Simulation summary

ordered Sr$_{0.25}$Ca$_{0.75}$O [Pm$\bar{3}$m], interstitial Cu (Cu$_\text{i}$) by the study of a defect (r2SCAN, against HSE06's band edges, with one trapped carrier's self-interaction removed) -> defect formation energy at mid-gap under the most favorable growth conditions 4.05 eV, formation energy of interstitial Cu at mid-gap, referenced to elemental Cu 4.05 eV
Ag$_{2}$GeO$_{3}$ (silver metagermanate) [P2$_{1}$2$_{1}$2$_{1}$] by PBEsol -> calculated density 6.64 g/cm3, energy above the convex hull of competing phases 60 meV per atom